Computed values

Ti–O bond cleavage in Ti(OH)3-OTi(OH)3 (a cluster model of TiO2) by F⁻ in aqueous solution, 2 additional explicit H₂O, etchant at 1 mol L⁻¹, path starting with binding of the new group at the metal center | PBE0-D3(BJ)/SMD//B3LYP-D4 (remark: this method missed its lab check; the metal has fewer neighbors than in many solids, so may react far more easily than its film; the metal may hold too few waters; ωB97M-V's barriers on metals are below measured ones; forms with a further bridge, which can be much lower, were left out) | free energy of activation ΔG_act (25 °C, max. rise from reactants or any prior minimum): 37.8 kJ mol⁻¹ | decadic logarithm of the Eyring–Polanyi rate per bond in s⁻¹ at 25 °C with etchant at 1 mol dm⁻³: 6.2
cleavage of the Si–O bond by H3PO4 in water for the Si(OSiH3)F2-OSiH3 cluster model of SiO2, associative pathway, 4 additional explicit waters, etchant concentration 1 mol/L | ωB97M-V/C-PCM//B3LYP-D4 (remark: this method missed its lab check) | free energy of activation ΔG_act (25 °C, max. rise from reactants or any prior minimum): 61.1 kJ mol⁻¹ | decadic logarithm of the Eyring–Polanyi rate per bond in s⁻¹ at 25 °C with etchant at 1 mol dm⁻³: 2.1
cleavage of the Al–N bond by HCl in water for the Al(OH)F(H2O)-NHAl(OH)2(H2O) cluster model of AlN, reactants plus 3 explicit H2O, preformed etchant complex conc. 1 M, incoming group attaches to the metal first | LC-ωPBE-D3(BJ)/SMD//B3LYP-D4 (remark: this method missed its lab check; the metal has fewer neighbors than in many solids, so may react far more easily than its film; the metal may hold too few waters; ωB97M-V's barriers on metals are below measured ones; forms with a further bridge, which can be much lower, were left out) | free energy of activation ΔG_act (25 °C, max. rise from reactants or any prior minimum): 87.5 kJ mol⁻¹ | log₁₀(k_TST/s⁻¹) per bond (25 °C, [preassociated etchant] = 1 M): -2.5
Ge-Si oxidation reaction of GeH(SiH3)2-SiH3 (a molecular model of SiGe) with aqueous peroxyacetic acid, +3 explicit H₂O, c(etchant) = 1 mol/L, stepwise oxidation, alternative to the most favorable path found | ωB97M-V/C-PCM//B3LYP-D4 (remark: this method missed its lab check; rough, as a constrained structure stands in for a saddle; ωB97M-V's barriers for Ge and SiGe are far above those from measured etch rates) | free energy of activation ΔG_act (25 °C, max. rise from reactants or any prior minimum): 122.1 kJ mol⁻¹
the aqueous cleavage of the Y-O bond of Y(OH)2(H2O)-OY(OH)2(H2O) (a cluster model of Y2O3) by H2O2 (keeping its O-O bond), 3 further explicit waters, etchant at 1 mol/L, a path on which the metal first binds the new group | ωB97M-V/SMD//B3LYP-D4 (remark: this method missed its lab check; the metal has fewer neighbors than in many solids, so may react far more easily than its film; the metal may hold too few waters; ωB97M-V's barriers on metals are below measured ones; forms with a further bridge, which can be much lower, were left out) | largest free energy barrier at 25 °C measured from the reactants or any preceding on- or off-pathway minimum: 48.3 kJ mol⁻¹ | decadic logarithm of the Eyring–Polanyi rate per bond in s⁻¹ at 25 °C with etchant at 1 mol dm⁻³: 4.3
aqueous cleavage of the Ge-Ge bond of Ge(OH)2-Ge on an edge of a ten-atom cage cut from germanium and capped with H, as on a (100) face (a cluster model of germanium) by water, pure water, 3 explicit water molecules added, direct reaction, no adduct formed | ωB97M-V/C-PCM//B3LYP-D4 (remark: this method missed its lab check; rough, as its top isn't a saddle; ωB97M-V's barriers for Ge and SiGe are far above those from measured etch rates) | free energy of activation ΔG_act (25 °C, max. rise from reactants or any prior minimum): 130.4 kJ mol⁻¹ | log10 of the Eyring rate constant per bond (s⁻¹) in pure water at 25 °C: -10.1
Si-O bond of Si(OH)3-OCH3 (model cluster of deposited SiO2) cleaved in water by H3PO4, associative pathway, 3 additional explicit waters, etchant concentration 1 mol/L | r²SCAN-D4/SMD//B3LYP-D4 (remark: this method missed its lab check) | free energy of activation ΔG_act (25 °C, max. rise from reactants or any prior minimum): 55.0 kJ mol⁻¹ | decadic logarithm of the Eyring–Polanyi rate per bond in s⁻¹ at 25 °C with etchant at 1 mol dm⁻³: 3.2
wet-etch step in which liquid water breaks the Si-C bond of Si(OH)3-CH2Si(OH)3 (cluster model for SiC or SiCO), neat H₂O, associative path, 3 added explicit H₂O | ωB97M-V/C-PCM//B3LYP-D4 (remark: this method missed its lab check) | free energy of activation ΔG_act (25 °C, max. rise from reactants or any prior minimum): 176.7 kJ mol⁻¹ | log10 of the Eyring rate constant per bond (s⁻¹) in pure water at 25 °C: -18.2